Calculated properties

## bixbyite In2O3 (Ia-3), molybdenum interstitial migration, q=+6
r²SCAN results
remark: r2SCAN's barrier changed by -0.56 eV from the smaller supercell to the larger, so it may not be converged in the cell's size; In r2SCAN another form that isn't compact lies up to 0.7 eV below the one that the barrier counts from; The lowest form's or the saddle's largest moves, in the smaller cell and then in HSE06, add up to over 0.8 Å, so HSE06's value is less sure
3D migration barrier: 2.40 eV

## ZnPdF6 (R-3), Pd vacancy
r²SCAN with HSE06 band edges results
remark: further charges may be stable
E(-1/0) - E_VBM: 1.94 eV
E_CBM - E(-1/0): 1.93 eV
E(-3/-1) - E_VBM: 3.62 eV
E_CBM - E(-3/-1): 0.24 eV